Computed values

[PBEsol] lattice diffusion of Re in fcc Ir (remark: the same calculation in r2SCAN missed its lab check; not relaxed in its magnetic state): migration energy of the Re–vacancy pair on Ir sites = 3.60 eV